First-principles data

MnFe3Se4 [P-42m] by DFT-PBEsol → mean density of states in a window of roughly ±0.4 eV centred on EF 0.968 states/eV per atom, spin polarisation of the electronic states near the Fermi level -27.66 %, maximum local spin moment 2.285 μB
In5AlN3As3 [Cm], neutral In vacancy defect (site 2 of 5), 36-atom supercell by r2SCAN+D4 → mean density of states in a window of roughly ±0.4 eV centred on EF 0.208 states/eV per atom
Hf3Zr3C2N4 [P3m1], neutral Zr vacancy defect (site 1 of 3), 36-atom supercell by r2SCAN+SOC → mean density of states in a window of roughly ±0.4 eV centred on EF 0.237 states/eV per atom
TiNbCAs [P-3m1], neutral C-on-Ti antisite, 32-atom supercell by r2SCAN+rVV10 → mean density of states in a window of roughly ±0.4 eV centred on EF 0.365 states/eV per atom
Pt2Ni4Al5Ga [I4mm], large pair separation by MS-PBEl → mean density of states in a window of roughly ±0.4 eV centred on EF 0.400 states/eV per atom
rhombohedral MoB2, Hf at the Mo position, site fraction 1/8 by DFT-HSE06 → mean density of states in a window of roughly ±0.4 eV centred on EF 0.211 states/eV per atom
CaAuAgIn [F-43m], neutral Ca vacancy defect, 32-atom supercell by DFT-HSE06 → mean density of states in a window of roughly ±0.4 eV centred on EF 0.329 states/eV per atom
La2Pt5Zn5 [Pmmm], neutral La vacancy (next to 6 Pt and 12 Zn), 24-atom cell by DFT-PBEsol → mean density of states in a window of roughly ±0.4 eV centred on EF 0.420 states/eV per atom
Mo2Ir5Pt [Amm2] by OFR2 → mean density of states in a window of roughly ±0.4 eV centred on EF 0.770 states/eV per atom, energy of mixing ΔE_mix (reference states: MoIr3 and MoPt3, both in space group P63/mmc) 29.57 meV atom⁻¹
Ta4W3Mo4 [C2/m], neutral Ta-on-Mo antisite (next to 3 Mo, 2 Ta and 3 W), 44-atom supercell by rev-vdW-DF2 → mean density of states in a window of roughly ±0.4 eV centred on EF 0.565 states/eV per atom
Y4N3 [I4/mmm] by TM → mean density of states in a window of roughly ±0.4 eV centred on EF 0.353 states/eV per atom
PtBiSb [P213] by DFT (LDA) → mean density of states in a window of roughly ±0.4 eV centred on EF 0.307 states/eV per atom